amorphous InGaO_x (In/Ga = 1/2), O atom (bonded to 3 In and 1 Ga; 2.67 Å from the defect) at an O vacancy (charge 0; the missing O was bonded to 1 In and 2 Ga; nearest metals Ga at 1.5 Å, In at 1.5 Å, Ga at 2.5 Å, Ga at 3.3 Å and In at 3.4 Å); r2SCAN (remark: not checked against measurements; a learned potential made the glass; with the core hole its sign may differ); initial-state oxygen 1s core-electron binding energy minus its mean value in the film without defects -0.31 eV; defect-induced initial-state shift in the O 1s binding energy of the same atom -0.15 eV
amorphous In-Ga-Zn-O (In:Ga:Zn = 3:2:1), O atom (bonded to 3 In and 1 Zn; 2.95 Å from the defect) at an O vacancy (charge +2; the missing O was bonded to 1 In and 2 Ga; nearest metals Ga at 1.7 Å, In at 2.4 Å, Ga at 2.9 Å, Ga at 3.0 Å and In at 3.4 Å); r2SCAN (remark: not checked against measurements; a learned potential made the glass; includes a lasting rearrangement of the glass; without the cell's charged background, about 0.2 eV higher per unit of positive charge; with the core hole its sign may differ); initial-state oxygen 1s core-electron binding energy minus its mean value in the film without defects 0.81 eV; defect-induced initial-state shift in the O 1s binding energy of the same atom 0.23 eV
amorphous GaZnO_x (Ga/Zn = 1/2), O atom (bonded to 4 Zn; 3.68 Å from the defect) at an O vacancy (charge +2; the missing O was bonded to 1 Ga and 3 Zn; nearest metals Ga at 1.8 Å, Zn at 2.2 Å, Zn at 2.3 Å, Zn at 2.3 Å and Zn at 3.1 Å); r2SCAN (remark: not checked against measurements; a learned potential made the glass; without the cell's charged background, about 0.2 eV higher per unit of positive charge; with the core hole its sign may differ); initial-state oxygen 1s core-electron binding energy minus its mean value in the film without defects -0.28 eV; defect-induced initial-state shift in the O 1s binding energy of the same atom 0.06 eV
amorphous InZnO_x (In/Zn = 5/1), O atom (bonded to 3 In; to 4 In without the defect; 3.82 Å from the defect) at interstitial H (charge -1; as a hydroxyl; nearest metals In at 2.6 Å, In at 2.8 Å, In at 2.8 Å, In at 2.8 Å and In at 2.8 Å); r2SCAN (remark: not checked against measurements; a learned potential made the glass; it may ionize in a larger cell; metals trap two of the electrons, and in HSE06 such forms are almost never as stable as charge +1; includes a lasting rearrangement of the glass; without the cell's charged background, about 0.2 eV higher per unit of positive charge; with the core hole its sign may differ); initial-state oxygen 1s core-electron binding energy minus its mean value in the film without defects -0.69 eV; defect-induced initial-state shift in the O 1s binding energy of the same atom -0.87 eV
amorphous In-Ga-Zn-O (In:Ga:Zn = 2:3:1), O atom (bonded to 3 Ga; 3.72 Å from the defect) at an O vacancy holding two H (charge +2; as one H on metal and a hydroxyl; the missing O was bonded to 1 In and 2 Ga; nearest metals Ga at 1.8 Å, In at 2.2 Å, Ga at 2.5 Å, Ga at 3.4 Å and Ga at 3.8 Å); r2SCAN (remark: not checked against measurements; a learned potential made the glass; without the cell's charged background, about 0.2 eV higher per unit of positive charge; with the core hole its sign may differ); initial-state oxygen 1s core-electron binding energy minus its mean value in the film without defects 0.69 eV; defect-induced initial-state shift in the O 1s binding energy of the same atom 0.21 eV
amorphous GaZnO_x (Ga/Zn = 5/1), O atom (bonded to 2 Ga and 1 Zn; 3.79 Å from the defect) at an O vacancy with one H 2.4 Å away (charge -1; as H on metal; the missing O was bonded to 3 Ga; the metals nearest to the vacant site are Ga at 1.5 Å, Ga at 1.7 Å, Ga at 2.1 Å, Ga at 3.1 Å and Zn at 3.4 Å); r2SCAN (remark: not checked against measurements; a learned potential made the glass; metals trap two of the electrons; without the cell's charged background, about 0.2 eV higher per unit of positive charge; with the core hole its sign may differ); initial-state oxygen 1s core-electron binding energy minus its mean value in the film without defects -0.37 eV; defect-induced initial-state shift in the O 1s binding energy of the same atom -0.01 eV